First-principles data

We ran PBE on Li2AuGe (111) in #216 and found that its surface formation energy is 0.55 J m⁻².
We ran r2SCAN on RbYNi4As4 (001) in #129 (non-spin-polarized) and found that its surface formation energy is 0.37 J m⁻².
When LaNiSi2 (111) in #63 (non-spin-polarized) is calculated with r2SCAN, the surface formation energy is 1.37 J m⁻².
We ran PBE on NiAs-type IrSn (20-21) and found that its surface formation energy is 1.37 J m⁻².
We ran r2SCAN+rVV10 on perovskite-type LaRh3B (111) and found that its surface formation energy is 2.14 J m⁻².
When CsPtPb4 (001) in #125 (another cut of the same face) is calculated with PBE, the surface formation energy is 0.18 J m⁻².
We ran r2SCAN+rVV10 on Cs2YbCl4 (114) in #139 (remark: may be polar) and found that its surface formation energy is 0.44 J m⁻².
When the (102) surface of BaPt3Al4 in P4/mmm is calculated with r2SCAN, the surface formation energy is 0.99 J m⁻².